## Ca₂CuAu₄Al₃ [P-4m2, No. 115]
r2SCAN meta-GGA results
shortest Au–Al bond length: 2.49 angstrom
shortest Cu–Au bond length: 2.59 angstrom
shortest Ca–Au bond length: 3.30 angstrom

## YZnGa₅ [P4/mmm, No. 123]
r2SCAN meta-GGA results
shortest Zn–Ga bond length: 2.60 angstrom
smallest gallium–gallium separation d_min: 2.70 angstrom
shortest Y–Ga bond length: 2.99 angstrom

## CaAc2Si2 [P4/mbm]
r2SCAN meta-GGA results
smallest silicon–silicon separation d_min: 2.45 angstrom
shortest Ca–Si bond length: 3.25 angstrom
shortest Ac–Si bond length: 3.35 angstrom

## C13H16N4O2 [P-1]
r²SCAN+rVV10 results
shortest H–N bond length: 1.01 angstrom
shortest H–O bond length: 1.04 angstrom
shortest C–H bond length: 1.08 angstrom
shortest C–O bond length: 1.24 angstrom
shortest C–N bond length: 1.34 angstrom
smallest carbon–carbon separation d_min: 1.38 angstrom

## Ni₂MnTi₃(PO₄)₆ [R3, No. 146]
r²SCAN+U results
shortest P–O bond length: 1.48 angstrom
shortest Ti–O bond length: 1.86 angstrom
shortest Mn–O bond length: 2.03 angstrom
shortest Ni–O bond length: 2.09 angstrom

## Sc2MgRh3 [P-3m1]
r2SCAN meta-GGA results
shortest Sc–Rh bond length: 2.66 angstrom
shortest Mg–Rh bond length: 2.71 angstrom

## Ta4FeGe [P4/mcc]
r2SCAN meta-GGA results
smallest iron–iron separation d_min: 2.51 angstrom
smallest germanium–germanium separation d_min: 2.51 angstrom
shortest Ta–Fe bond length: 2.59 angstrom

## Mg₆Ir₂Cu [P-3m1, No. 164]
r2SCAN meta-GGA results
shortest Mg–Cu bond length: 2.50 angstrom
shortest Mg–Ir bond length: 2.65 angstrom

## AgPt2Se4 [P2/m]
r2SCAN meta-GGA results
shortest Pt–Se bond length: 2.44 angstrom
shortest Ag–Se bond length: 2.60 angstrom

## TlCeI₄ [C2/m, No. 12]
r²SCAN+rVV10 results
shortest Ce–I bond length: 3.09 angstrom
shortest Tl–I bond length: 3.46 angstrom

## CsHg₂AlSe₄ [I222, No. 23]
r²SCAN+rVV10 results
shortest Al–Se bond length: 2.40 angstrom
shortest Hg–Se bond length: 2.48 angstrom
shortest Cs–Se bond length: 3.63 angstrom

## Y8MgS4 [I4/m]
r²SCAN+rVV10 results
shortest Y–S bond length: 2.69 angstrom
shortest Y–Mg bond length: 3.38 angstrom